## Zr4Ni2N (Fd-3m)
DFT-r2SCAN results
ε2^inter(3 eV): 17
ε2^inter(5 eV): 9.0

## NiZr4(PO4)6 (Pc)
r2SCAN+U results
E_hull: 7 meV per atom
density ρ: 3.32 g cm⁻³

## BaSr2Ca (Fm-3m)
DFT-r2SCAN results
occupation n_5p per Ba atom: 6.0
EF-referenced center of mass of the occupied Ba 5p partial DOS: -14.62 eV

## LuAuS2 (P63/mmc)
DFT-HSE06 results
calculated energy band gap: 2.50 eV

## Ag2CdSnS4 (Pm, No. 6)
r2SCAN+rVV10 results
reflectance (λ = 450 nm): 24 %
reflectance (λ = 550 nm): 22 %
reflectance (λ = 633 nm): 22 %
reflectance (λ = 650 nm): 22 %

## Ca2Bi4Sb (I4/mmm, No. 139)
r2SCAN+rVV10 results
worst-axis resistivity scaling figure of merit ρ0 × λ: 18.6 ×10⁻¹⁶ Ω m²

## Zr4RhZn (I422)
DFT-r2SCAN results
electric field gradient Vzz at Zn: 1.13 ×10²¹ V/m²
electric field gradient asymmetry η at the zinc nucleus: 0.00
size of the Zn NMR quadrupolar coupling CQ: 3.34 MHz
position of the highest-frequency peak in the zinc NQR spectrum: 1.00 MHz

## CoRh2Se6 (C2/m, No. 12)
DFT-r2SCAN results
bulk modulus K: 96 GPa

## Pd8Pt (I4/mmm)
DFT-r2SCAN results
remark: metallic, and in good metals electrons carry most of the heat
bulk modulus divided by modulus of rigidity: 3.28
longitudinal sound velocity: 4.59 km/s
shear wave velocity: 2.14 km/s
average sound velocity: 2.41 km/s
θD: 291 K
theoretical minimum κL: 0.81 W/mK

## Ba2GeTe5 (Pnma, No. 62)
DFT-HSE06 results
calculated smallest valence-to-conduction band separation at the same k-point: 0.38 eV
calculated band gap with SOC: 0.22 eV
calculated direct gap Eg,dir with spin-orbit coupling included: 0.35 eV

## Fr3Pb2F7 (I4/mmm, No. 139)
DFT-r2SCAN results
formation energy from the elements: -2.69 eV atom⁻¹

## Tl5YF8 (I-4)
r2SCAN shifted to the HSE06 gap results
refractive index perpendicular to the c axis at 589 nm: 2.05
n (E ∥ c, λ = 589 nm): 2.06